Relaxed structures from a DFT study of N on O's site next to a vacancy of O in La2O3 (P-3m1); at a 4-fold site of O and a 6-fold site of O

They can include metastable forms, forms that only their symmetry keeps from distorting, and reference structures, such as a clean host or a free molecule. Many lattices were held, and may come from another functional. Learned potentials proposed many of the starting structures, and made any amorphous part.

A supercell with the defect (28 La, 1 N and 40 O atoms, net moment 1 μB), relaxed in r2SCAN:
69
Lattice="9.8381 -3.408 0 1.9676 -10.224 -6.127 -1.9676 10.224 -6.127" pbc="T T T"
O 9.814 -3.392 -12.221
La -0.015 2.289 -10.757
La 7.883 -4.514 -10.736
La 1.978 -1.134 -10.74
La 5.879 -1.146 -10.737
O 9.869 -5.666 -10.07
O 3.926 -2.288 -10.063
O 7.84 -2.243 -10.061
O 1.944 1.136 -10.064
O 5.918 1.129 -10.071
O 9.812 -7.964 -8.324
O 5.917 -7.934 -8.316
O 3.931 -4.57 -8.298
O 7.883 -4.549 -8.319
O -0.024 2.288 -8.317
O 7.886 2.284 -8.305
O 2.013 -1.119 -8.229
O 5.836 -1.123 -8.211
O 3.934 2.212 -8.216
La 1.872 1.173 -7.661
La 5.986 1.167 -7.662
La 7.865 -9.083 -7.648
La 1.95 -5.692 -7.639
La 5.922 -5.674 -7.612
La 9.847 -5.682 -7.635
La 3.919 -2.375 -7.627
La 7.851 -2.283 -7.616
La 3.938 4.532 -7.622
La 0.007 4.557 -7.631
O 1.888 -3.477 -6.191
O 5.976 -3.501 -6.166
O 9.784 -3.377 -6.178
O 7.927 0.022 -6.155
O 5.904 -10.181 -6.102
O 9.862 -10.214 -6.116
O 3.951 -6.886 -6.149
O 7.862 -6.824 -6.136
O 1.944 3.431 -6.125
O 5.932 3.429 -6.116
O -0.027 6.804 -6.103
O 3.963 6.824 -6.097
La 5.894 -7.974 -4.595
La 9.853 -7.966 -4.641
La 7.855 -4.57 -4.606
La 3.944 -4.511 -4.596
La 1.917 -1.182 -4.558
La 5.961 -1.187 -4.563
La 0.016 2.271 -4.619
La 7.873 2.273 -4.62
La 3.944 2.361 -4.587
La 1.952 5.689 -4.649
O 1.973 -5.673 -3.956
N 3.936 -2.223 -4.032
O 2.013 1.136 -4.013
O 5.864 1.125 -4.015
O -0.001 4.54 -3.953
O 3.932 4.575 -3.96
O 5.906 -5.719 -3.923
O 9.808 -5.705 -3.942
O 7.908 -2.307 -3.937
O 0.015 2.256 -2.178
O 3.953 -4.55 -2.14
O 7.862 -4.556 -2.147
O 1.92 -1.116 -2.131
O 5.959 -1.123 -2.14
La 3.941 -2.253 -1.6
La 9.827 -5.677 -1.478
La 7.89 -2.291 -1.486
La 1.984 1.161 -1.511

A supercell with the defect (28 La, 1 N and 40 O atoms, net moment 1 μB), relaxed in HSE06:
69
Lattice="9.8381 -3.408 0 1.9676 -10.224 -6.127 -1.9676 10.224 -6.127" pbc="T T T"
O 9.79 -3.392 -12.221
La -0.022 2.296 -10.752
La 7.88 -4.506 -10.728
La 1.971 -1.137 -10.732
La 5.876 -1.149 -10.731
O 9.865 -5.666 -10.07
O 3.921 -2.292 -10.071
O 7.835 -2.238 -10.056
O 1.935 1.132 -10.07
O 5.92 1.129 -10.08
O 9.811 -7.964 -8.327
O 5.919 -7.931 -8.309
O 3.929 -4.573 -8.301
O 7.884 -4.543 -8.32
O -0.027 2.294 -8.323
O 7.883 2.286 -8.315
O 2.013 -1.119 -8.241
O 5.83 -1.124 -8.22
O 3.931 2.209 -8.23
La 7.866 -9.078 -7.652
La 1.864 1.173 -7.679
La 5.985 1.168 -7.683
La 1.946 -5.694 -7.647
La 5.926 -5.667 -7.619
La 9.846 -5.683 -7.646
La 3.915 -2.378 -7.647
La 7.851 -2.279 -7.624
La 3.937 4.526 -7.632
La 0.001 4.561 -7.639
O 3.945 -6.9 -6.15
O 1.882 -3.476 -6.198
O 5.977 -3.509 -6.17
O 9.791 -3.359 -6.186
O 7.921 0.029 -6.161
O 5.901 -10.171 -6.094
O 9.88 -10.209 -6.115
O 7.867 -6.814 -6.142
O 1.945 3.429 -6.12
O 5.928 3.421 -6.124
O -0.043 6.789 -6.097
O 3.976 6.821 -6.087
La 5.887 -7.98 -4.593
La 9.856 -7.962 -4.638
La 7.85 -4.573 -4.599
La 3.945 -4.508 -4.582
La 0.018 2.266 -4.609
La 7.873 2.272 -4.614
La 3.945 2.363 -4.568
La 1.95 5.68 -4.638
La 1.919 -1.18 -4.535
La 5.96 -1.185 -4.541
O 1.976 -5.665 -3.954
N 3.936 -2.221 -4.019
O 2.017 1.136 -4
O 5.861 1.123 -4.003
O 3.933 4.574 -3.953
O 5.903 -5.72 -3.926
O 9.808 -5.7 -3.941
O 7.907 -2.309 -3.936
O -0.003 4.535 -3.95
O 7.857 -4.561 -2.153
O 0.015 2.253 -2.181
O 3.954 -4.549 -2.137
O 1.919 -1.118 -2.12
O 5.958 -1.122 -2.129
La 3.941 -2.254 -1.607
La 9.82 -5.681 -1.487
La 7.894 -2.297 -1.492
La 1.985 1.167 -1.512

A supercell with the defect (28 La, 1 N and 40 O atoms, net moment 1 μB), relaxed in PBEsol:
69
Lattice="9.8381 -3.408 0 1.9676 -10.224 -6.127 -1.9676 10.224 -6.127" pbc="T T T"
O 9.787 -3.395 -12.222
La -0.025 2.295 -10.753
La 7.879 -4.506 -10.729
La 1.969 -1.138 -10.732
La 5.876 -1.149 -10.729
O 9.863 -5.667 -10.066
O 3.92 -2.293 -10.069
O 7.836 -2.239 -10.053
O 1.933 1.133 -10.067
O 5.921 1.13 -10.075
O 9.813 -7.962 -8.326
O 5.919 -7.93 -8.315
O 3.929 -4.575 -8.307
O 7.883 -4.543 -8.322
O 2.01 -1.12 -8.251
O -0.03 2.295 -8.327
O 7.886 2.287 -8.321
O 5.831 -1.125 -8.228
O 3.928 2.208 -8.232
La 7.866 -9.077 -7.651
La 1.859 1.172 -7.68
La 5.988 1.169 -7.684
La 1.946 -5.694 -7.645
La 5.925 -5.668 -7.615
La 9.845 -5.681 -7.643
La 3.913 -2.381 -7.65
La 7.85 -2.28 -7.62
La 3.936 4.524 -7.631
La 0.001 4.56 -7.637
O 3.95 -6.903 -6.154
O 1.888 -3.475 -6.198
O 5.976 -3.512 -6.168
O 9.788 -3.358 -6.192
O 7.925 0.031 -6.164
O 5.902 -10.166 -6.093
O 9.878 -10.209 -6.112
O 7.863 -6.813 -6.141
O 1.94 3.434 -6.118
O 5.93 3.422 -6.128
O -0.047 6.785 -6.093
O 3.977 6.822 -6.087
La 5.887 -7.982 -4.593
La 9.857 -7.962 -4.64
La 7.847 -4.574 -4.601
La 3.946 -4.509 -4.582
La 0.019 2.268 -4.611
La 7.874 2.273 -4.615
La 3.946 2.366 -4.567
La 1.949 5.679 -4.641
La 1.916 -1.18 -4.532
La 5.964 -1.185 -4.539
O 1.976 -5.667 -3.952
N 3.937 -2.223 -4.008
O 2.016 1.137 -3.995
O 5.864 1.125 -3.996
O 3.933 4.575 -3.951
O 5.902 -5.721 -3.921
O 9.806 -5.7 -3.938
O 7.908 -2.309 -3.933
O -0.004 4.535 -3.945
O 7.856 -4.561 -2.157
O 0.014 2.254 -2.183
O 3.954 -4.548 -2.142
O 1.919 -1.12 -2.126
O 5.959 -1.124 -2.136
La 3.942 -2.255 -1.602
La 9.818 -5.681 -1.485
La 7.894 -2.299 -1.491
La 1.986 1.168 -1.512

A supercell with the defect (28 La, 1 N and 40 O atoms, net moment 1 μB), relaxed in RPBE:
69
Lattice="9.8381 -3.408 0 1.9676 -10.224 -6.127 -1.9676 10.224 -6.127" pbc="T T T"
O 9.819 -3.389 -12.22
La -0.01 2.283 -10.755
La 7.886 -4.515 -10.737
La 1.983 -1.135 -10.737
La 5.88 -1.147 -10.735
O 9.875 -5.662 -10.065
O 3.929 -2.284 -10.055
O 7.839 -2.242 -10.057
O 1.95 1.132 -10.055
O 5.917 1.124 -10.061
O 9.808 -7.966 -8.326
O 5.916 -7.938 -8.328
O 3.932 -4.572 -8.289
O 7.882 -4.554 -8.317
O -0.02 2.285 -8.313
O 7.887 2.287 -8.3
O 2.019 -1.118 -8.206
O 5.835 -1.122 -8.185
O 3.937 2.208 -8.189
La 7.862 -9.082 -7.652
La 1.948 -5.691 -7.637
La 5.922 -5.679 -7.613
La 9.847 -5.683 -7.63
La 3.922 -2.373 -7.612
La 7.857 -2.287 -7.612
La 1.878 1.17 -7.647
La 5.987 1.165 -7.649
La 3.938 4.536 -7.619
La 0.009 4.555 -7.631
O 1.884 -3.485 -6.191
O 5.977 -3.512 -6.16
O 9.775 -3.379 -6.181
O 7.941 0.026 -6.154
O 5.906 -10.179 -6.101
O 9.855 -10.218 -6.12
O 3.956 -6.901 -6.148
O 7.855 -6.835 -6.137
O 1.939 3.444 -6.127
O 5.942 3.443 -6.115
O -0.023 6.813 -6.099
O 3.963 6.835 -6.098
La 5.896 -7.979 -4.591
La 9.851 -7.969 -4.639
La 7.852 -4.569 -4.607
La 3.946 -4.512 -4.597
La 1.922 -1.183 -4.572
La 5.952 -1.187 -4.578
La 0.011 2.276 -4.623
La 7.875 2.277 -4.623
La 3.944 2.359 -4.601
La 1.952 5.693 -4.647
O 1.975 -5.677 -3.961
O 9.808 -5.705 -3.951
N 3.935 -2.224 -4.045
O 2.015 1.134 -4.039
O 5.861 1.124 -4.04
O 0 4.545 -3.951
O 3.932 4.575 -3.968
O 5.906 -5.725 -3.919
O 7.904 -2.303 -3.944
O 5.952 -1.12 -2.152
O 0.016 2.256 -2.181
O 7.863 -4.551 -2.146
O 3.955 -4.544 -2.144
O 1.924 -1.113 -2.141
La 3.94 -2.251 -1.61
La 9.829 -5.674 -1.482
La 7.886 -2.285 -1.489
La 1.985 1.162 -1.516
